Calculated properties

Within r2SCAN+rVV10, the reaction Zr-O + H2O → Zr-OH + H-O of one molecule with one Zr-O bond in ZrO₂ with an amorphous structure (single representative site, initially r(Zr–O) = 2.02 Å, 7 O on the attacked Zr, 3 Zr on the leaving O, angles to the bond 107°/145°, transition state) (remark: a learned potential made the glass; other bonds change too; the attacked bond doesn't fully break) is found to have a net Bader charge of the zirconium atom under attack of 2.66 e, a QTAIM charge of the leaving O atom of -1.29 e, a net Bader charge on the reacting molecule's O of -1.32 e and a partial charge (Bader) on the transferred H of 0.60 e.
An O interstitial defect paired with O on the C site (Oᵢ–O_C) in 4H-SiC (lowest-energy structure taken separately for each charge) was studied in DD-r2SCAN (remark: not checked against measurements), where its V_rel (q = 0) equals 9.8 Å³, its slope of the defect formation energy versus biaxial strain in the (001) plane (tensile positive) for charge state 0 equals -262 meV/%, its lowest slope of formation energy vs. tensile strain among defect orientations, uniaxial stress along [100], charge 0 equals -150 meV/% and its strain derivative of the defect formation energy for uniaxial stress along [100] (tensile strain positive), charge state 0, maximum over defect orientations equals -13 meV/%.
Within ωB97M-V//ωB97X-D3(BJ), the gas-phase ligand exchange NiCp2 + AlH3 → NiHCp + AlH2Cp (remark: not checked against measurements) is found to have an enthalpy of the activated complex at 298 K relative to the separated-reactant asymptote (triplet route, elementary step 1 of 2) of 0.7 kJ mol⁻¹.
SiI₄* → SiI₃* + I* on Mo(321) was studied in RPBE//rev-vdW-DF2 (remark: it probably has a faster way to split; no saddle, as the path falls straight to the products; a reactant or product has no intact minimum; further bonds break past the saddle), where its highest energy on the proposed pathway, relative to the vapour-phase reactant equals -3.37 eV.
In on Si's site in diamond cubic Si (Fd-3m) was studied in HSE06 (remark: a further charge may be stable; not checked against measurements), where its most positive stable charge equals 0.00 e and its lowest stable charge state equals -1 e.
Within ωB97M-V//r2SCAN+rVV10, CF₂ on GaN(0001) where each top Ga atom carries either OH (three in four) or H₂O (one in four) (coverage 0.95 per nm², reacted: CHF2 (with H from the surface, on O)) (remark: not checked against measurements; the slab has an unscreened polarization field; the surface is metastable, as it has a lower form; other products may be lower) is found to have a reactive chemisorption energy, gas-phase reference (negative = exothermic) of -2.82 eV.
A F interstitial defect (Fᵢ) in IrAl (Pm3̄m, cubic) (most stable position, F coordination: 2 Al + 2 Ir, F source: F₂(g)) was studied in RPBE on rescaled r2SCAN geometries (remark: not checked against measurements; the real crystal is probably full of vacancies, unlike this ideal one), where its E_sol (no ZPE) equals 2.08 eV and its zero-point-corrected dissolution energy (zero-point term from r²SCAN) equals 2.12 eV.
An O atom (of a hydroxyl; neighbours In at 2.12 Å (which has 6 O), In at 2.27 Å (5 O), In at 2.31 Å (6 O); H at 1.002 Å; 1.0 Å from the defect) at interstitial H (charge +1; as a hydroxyl; nearest metals In at 2.7 Å, In at 2.7 Å, In at 2.8 Å, In at 2.8 Å and In at 2.9 Å) in amorphous In-Ga-Zn oxide (In:Ga:Zn = 10:1:1) (1 eV broadening, energy scale calibrated to ZnO's measured peak) was studied in LAK with a full core hole on r2SCAN geometries (remark: such values missed their lab check; a learned potential made the glass), where its rising-edge energy at 0.25 Mb in the O K-edge absorption spectrum equals 533.06 eV, its E_centroid (O K-edge XAS, 528–548 eV) equals 539.63 eV, its position of the 1st of 2 absorption peaks at the O K edge equals 534.3 eV and its O K-edge photoabsorption peak location (no. 2 of 2) equals 539.0 eV.